We ran r2SCAN+rVV10 on CH3CsN2O [P212121] and found that its bulk-to-shear modulus ratio is 2.79, its longitudinal sound velocity is 3.34 km/s, its shear wave velocity is 1.64 km/s, its Debye-averaged speed of sound is 1.85 km/s, its Debye temperature (Θ_D) is 236 K and its minimum lattice thermal conductivity κ_min is 0.68 W m⁻¹ K⁻¹. When triclinic C6H8Li2O4 [P-1, #2] is calculated with r2SCAN+rVV10, the elastic constant C44 is 7.7 GPa, the elastic constant C55 is 4.5 GPa, the elastic constant C66 is 13.6 GPa, the elastic constant C14 is 0.3 GPa, the elastic constant C15 is -1.0 GPa and the elastic constant C16 is 0.1 GPa. We ran r²SCAN on tetragonal LaTaNbRu2 [I-4m2, #119] and found that its principal EFG component V_zz at the La site is 4.59 ×10²¹ V/m², its EFG asymmetry parameter η at the La site is 0.00, its absolute value of eQV_zz/h at the lanthanum nucleus is 22.8 MHz, its highest La NQR frequency is 4.90 MHz, its principal EFG component V_zz at the Ta site is 26.7 ×10²¹ V/m² and its EFG asymmetry parameter η at the Ta site is 0.00. When CdTcF6 [R-3] is calculated with r2SCAN+SOC, the spin part of the magnetisation is 0.30 T. When cubic TiMnRhPt [F-43m, #216] is calculated with r2SCAN+SOC, the Ti orbital moment for magnetization along the a axis is 0.008 μ_B, the Mn orbital moment for magnetization along the a axis is 0.014 μ_B, the Rh orbital moment for magnetization along the a axis is 0.027 μ_B and the Pt orbital moment for magnetization along the a axis is 0.037 μ_B. When Rb2NaPuBr6 [P21/c] is calculated with r2SCAN+rVV10, the shear modulus G is 7.0 GPa, the E-modulus is 18.5 GPa, the ν is 0.33, the theoretical density is 4.41 g cm⁻³, the K is 18.0 GPa and the universal elastic anisotropy index is 0.74. When orthorhombic BaAgPuS3 [Cmcm, #63] is calculated with r2SCAN+rVV10, the fully spin-polarised energy range at the top of the valence band is 1.37 eV and the energy of the other spin channel's band edge above the conduction band minimum is 0.66 eV. When hexagonal Ti4InGaN2 [P-6m2, #187] is calculated with r²SCAN, the σ_abs/V for a small spherical nanoparticle in water at λ = 400–700 nm is 14 μm²/μm³ and the σ_abs/V for a small spherical nanoparticle in water at λ = 700–1350 nm is 5.1 μm²/μm³. When tetragonal ScMg2Rh [I4/mmm, #139] is calculated with r²SCAN, the CIELAB lightness L* is 78, the a* value is 4, the colour coordinate b* is 5 and the chroma C* is 6. When orthorhombic Y(NH3)(BH4)3 [Cmc2_1, #36] is calculated with r2SCAN+rVV10, the density-of-states mass m_d* for holes is 3.6 mₑ, the effective DOS N_v (T = 300 K) is 1.7e+20 per cm³ and the E(VB) − E(VB−1) is 0.00 eV. We ran r²SCAN on cubic ScCoGa3 [Pm-3m, #221] and found that its CIELAB lightness L* is 77, its a* value is 1, its colour coordinate b* is -1 and its chroma C* is 1. When rhombohedral Tl2YGaCl6 [R-3, #148] is calculated with r2SCAN+rVV10, the conduction-band effective mass is 0.73 mₑ. We ran r2SCAN shifted to the HSE06 gap on Pr3WO6(BO3) [P63] and found that its ordinary-ray index of refraction at a wavelength of 589 nm is 2.04 and its refractive index along the c axis at 589 nm is 2.08. We ran r2SCAN+U on rhombohedral UGeCl6 [R-3, #148] and found that its effective DOS N_v (T = 300 K) is 9.6e+18 per cm³, its splitting between the top valence band and the next same-spin band is 0.63 eV and its energy separation between the spin-up and spin-down valence-band maxima is 0.89 eV. When trigonal Ba3Ta2VO9 [P-3m1, #164] is calculated with r2SCAN+U, the magnitude of the spin contribution to the vanadium magnetic moment in the presence of SOC is 2.10 μ_B. We ran r²SCAN on AgAu3Al [P21/c] and found that its DOS at the Fermi level (SOC included) is 0.28 per eV per atom. We ran r²SCAN on tetragonal LuCm(PO4)2 [I-4m2, #119] and found that its mean atomic volume is 12.2 Å³/atom. When triclinic Zr7O11N2 [P1, #1] is calculated with r²SCAN, the electron effective mass for density of states calculations is 7.8 mₑ, the effective DOS N_c (T = 300 K) is 5.5e+20 per cm³, the splitting between the lowest and second-lowest conduction bands is 0.01 eV, the effective hole mass is 8.4 mₑ, the density-of-states mass m_d* for holes is 7.3 mₑ and the effective DOS N_v (T = 300 K) is 5e+20 per cm³. When monoclinic Ag2Mg3Cl8 [C2/m, #12] is calculated with HSE, the computed VBM–CBM gap is 4.61 eV. When cubic TbPo [Fm-3m, #225] is calculated with r2SCAN+rVV10, the partial DOS of Tb 5d states at E_F per eV and Tb atom is 1.04 and the partial DOS of Po 6p states at E_F per eV and Po atom is 0.081. When triclinic C10H17N7O2 [P-1, #2] is calculated with r2SCAN+rVV10, the N 2p PDOS per atom integrated over occupied states is 3.0 and the occupied N 2p band centre relative to the VBM is -4.99 eV. When rhombohedral KCeON [R3m, #160] is calculated with r²SCAN, the distance to the convex hull is 33 meV per atom, the E_coh per atom is 5.04 eV/atom and the theoretical density is 4.88 g cm⁻³. We ran r2SCAN+rVV10 on monoclinic BaSnI4 [C2/m, #12] and found that its electron mass parallel to the b-axis is 0.22 mₑ, its electron effective mass m_e* at 6° from a is 0.78 mₑ and its electron effective mass in a direction tilted 6 degrees from the perpendicular to the ab plane is 2.4 mₑ. When hexagonal Hf4C2BiP [P-6m2, #187] is calculated with r²SCAN, the ω_p is 3.94 eV, the rms electron group velocity at E_F is 4.82 ×10⁵ m/s, the ρ_0 × λ is 16.9 ×10⁻¹⁶ Ω m², the minimum plasma frequency is 1.59 eV, the plasma frequency along the direction where it is highest is 4.70 eV and the electrical resistivity times electron mean free path (ρ·λ) for transport along the best axis is 12.2 ×10⁻¹⁶ Ω m². When triclinic C11H12CuMoN2O9P2 [P-1, #2] is calculated with r2SCAN+rVV10, the splitting between the top valence band and the next same-spin band is 0.00 eV and the energy separation between the spin-up and spin-down valence-band maxima is 0.31 eV. We ran r²SCAN on tetragonal TiNiPd2 [P4/mmm, #123] and found that its ε_2 at 0.5 eV excluding the intraband (Drude) term is 3.8, its ε_2 at 0.75 eV excluding the intraband (Drude) term is 12, its ε_2 at 1 eV excluding the intraband (Drude) term is 27, its ε_2 at 1.25 eV excluding the intraband (Drude) term is 47, its ε_2 at 1.5 eV excluding the intraband (Drude) term is 55 and its ε_2 at 2 eV excluding the intraband (Drude) term is 50. When monoclinic Ba6Y3Cu6Co3O22 [P2/m, #10] is calculated with r2SCAN+U, the minimum cobalt–oxygen bond distance d_min is 1.81 Å, the minimum copper–oxygen bond distance d_min is 1.92 Å, the minimum yttrium–oxygen bond distance d_min is 2.36 Å and the minimum barium–oxygen bond distance d_min is 2.67 Å. We ran r2SCAN+rVV10 on tetragonal Ag5ICl8 [I-4m2, #119] and found that its computed E_g^dir is 1.41 eV and its computed band gap with SOC is 1.20 eV. We ran r²SCAN on orthorhombic Au2ZnIn2 [Pmmn, #59] and found that its average atomic basin volume of gold from Bader analysis is 23.8 Å^3, its average atomic basin volume of zinc from Bader analysis is 14.4 Å^3 and its average atomic basin volume of indium from Bader analysis is 20.1 Å^3. When Ag(BF4)Cl [P4/nmm] is calculated with r²SCAN, the magnetic moment per atom is 0.00 Bohr magnetons per atom. When orthorhombic BaIrAl2 [Cmcm, #63] is calculated with r²SCAN, the ΔH_f is -0.69 eV/atom. When rhombohedral In6Ga7 [R-3m, #166] is calculated with r²SCAN, the ΔH_f is 0.10 eV/atom.